When ordered TiSe1.5Te0.25S0.25 (No. 1) (in the unit cell of Mo4Se6TeS) is calculated with HSE06+D3(BJ), the density of states N(E) averaged over approximately E_F ± 0.4 eV is 0.160 states/eV per atom.
When Ti2WAl3 (No. 65) is calculated with LAK, the density of states N(E) averaged over approximately E_F ± 0.2 eV is 0.636 states/eV per atom.
We ran PET-OMat-S (machine-learned potential) on ScNi3B2 (No. 191) and found that its atomic volume is 10.5 Å^3/atom.
When Au2SiSe3 (Cc) is calculated with LDA (remark: doubtful), the hole conductivity effective mass (directional harmonic mean) is 0.615 m0.
We ran r2SCAN+D3(BJ) on ZrS2 (No. 186) (-1% (0001) biaxial strain) and found that its hole conductivity effective mass (directional harmonic mean) is 0.802 m0, its strain-induced change in total energy is 2.531 meV/atom and its direction-averaged in-plane stress σ_ip (positive for tension) is -1.718 GPa.
When NiCo5Ge3 (P63/mcm) (at 2 GPa) is calculated with PBEsol, the density of states N(E) averaged over approximately E_F ± 0.4 eV is 1.073 states/eV per atom, the electron spin polarization in an energy window around E_F is -15.90 % and the max. atomic spin moment m_s is 0.475 Bohr magnetons.
We ran PBEsol+DMFT on Nb2C3 (No. 63) and found that its largest long-lived d-shell local moment in the paramagnetic state is 0.090 Bohr magnetons, its largest unscreened (instantaneous) d-shell local moment is 1.664 Bohr magnetons and its quasiparticle mass enhancement 1/Z is 1.051.
When Sr4Ru2CoNiSi4 (P1) is calculated with r2SCAN, the density of states N(E) averaged over approximately E_F ± 0.4 eV is 0.577 states/eV per atom.
When BeGa2Te4 (No. 82) (+2% biaxial strain parallel to (001), zero out-of-plane strain) is calculated with GLLB-SC, the hole conductivity effective mass (directional harmonic mean) is 0.278 m0.
When SnSi6C3Ge4 (Cm) (+1.5% uniaxial strain along [100]) is calculated with PBEsol, the density of states N(E) averaged over approximately E_F ± 0.4 eV is 0.192 states/eV per atom.
When RbNaZnSe2 (C2/c) is calculated with MACE-MPA-0 (machine-learned potential) (remark: without LO-TO splitting), the maximum zone-center phonon frequency (no LO-TO splitting) is 214 cm⁻¹.
We ran LDA on NiAl2 (No. 12) (-1.5% (100) biaxial strain) and found that its atomic volume is 12.8 Å^3/atom.
When monoclinic ZrO2 (No. 14) ([100], [010] shear strain component = +6.75%) is calculated with PBEsol (remark: doubtful), the average electron effective mass is 1.55 m0.
When Zn3CrO6 (No. 146) is calculated with LDA+U, the average electron effective mass is 0.55 m0.
We ran HSE06 on KCaSbCl6 (No. 149) (remark: doubtful: two programs disagree under PBEsol) and found that its lattice constant c is 6.825 angstrom.
When Ga4AlN2As3 (No. 160) (under uniaxial strain of +2% in the [1-100] direction, other dimensions fixed) is calculated with r2SCAN, the density of states N(E) averaged over approximately E_F ± 0.2 eV is 0.060 states/eV per atom, the strain-induced change in total energy is 2.843 meV/atom and the uniaxial tensile stress (negative in compression) is 2.371 GPa.